DFT results

| crystal | case | functional | remark | core-level Ti 2p3/2 binding energy (from the Fermi level, calibrated to one measured line) [eV] |
|---|---|---|---|---|
| bare TiN(100) | surface Ti atom (bonded to 5 N, and to Si of the adsorbate; level with the adsorbate-free surface's top heavy atom) beside reacted SiH2Cl2 (split into ClH2Si (on Ti) and Cl (on Ti)), coverage 0.86 per nm² | RPBE ΔSCF on r2SCAN+rVV10 geometries | its lab check passed, but had no case like this; its calibration, in a metal, may not carry over; other products may be lower | 454.77 |